Crystal	Space group	Functional	Result
beta-scandium iodate	-	BEEF-vdW	D_calc 4.17 g/cm³
KAcO2	R-3m	r2SCAN+rVV10	D_calc 6.24 g/cm³; energy above the lowest-energy combination of other phases -78 meV/atom; cohesive energy E_c 5.43 eV atom⁻¹